Calculated properties

| formula | case | method | remark | molecular adsorption energy, E(surface + molecule) − E(surface) − E(molecule) [eV] |
|---|---|---|---|---|
| bare TiN(100) | MoCl5 adsorbed on a full inhibitor layer of CF3C2H4SH (bound by CF3C2H4SH → C3H4SF3* + ½ H2; 5.6 per nm²), less one molecule per cell,, 1.78 nm² cell | r2SCAN+rVV10 | not checked against measurements; its electronic state is in doubt | -0.59 |
| amorphous HfO2 with 6.7 OH per nm² | trichloro(cyclopentadienyl)hafnium adsorbed on a full inhibitor layer of aniline (bound by aniline + OH* → C6H6N* + H2O; 4.2 per nm²), 1.19 nm² cell | optB88-vdW//r2SCAN+rVV10 | not checked against measurements; one patch of a glass that a learned potential made | -0.75 |